Calculations on the reaction Si-H + H2S → Si-SH + H2 of one molecule with one Si-H bond in a-Si:H supercell of composition H12Si108 (hydrogen atomic fraction 10%) (at one 1.49 Å bond picked as typical, with the attacked Si bonded to 1 H and 3 Si, and the leaving H to 1 Si, in the product) with r2SCAN+rVV10 (remark: a learned potential made the glass) yield a distance from the molecule-derived S to the attacked Si site of 2.12 Å.

Calculations on the reaction Si-OH + H2S → Si-SH + H2O of one molecule with one Si-OH bond in amorphous SiO2 with one OH group to six Si (modelled as Si36O75H6) (at one 1.61 Å bond picked for a low transition state, with the attacked Si bonded to 4 O, and the leaving O to 1 H and 1 Si at an angle of 119° to the bond, in the product) with r2SCAN+rVV10 (remark: the glass is a bond-switching model) yield a distance from the molecule-derived S to the attacked Si site of 2.10 Å.